With AMSET without the carriers' screening of phonons (r²SCAN's bands fitted to HSE06's, with spin-orbit coupling), we obtain for barium diselenide [C2/c] (temperature: 600, bands: hse06, carriers: electrons, doping: 19) a relative contribution of polar optical phonons to electron scattering in the pure crystal at 600 K of 85 %, a Fröhlich scattering rate for electrons in the pristine material at 600 K of 229.1 per ps, a σ (AMSET, ne = 10¹⁹ cm⁻³, T = 600 K) of 33 S/cm and an AMSET-predicted Seebeck coefficient α at 600 K for 10¹⁹ cm⁻³ electron doping of -474 uV/K.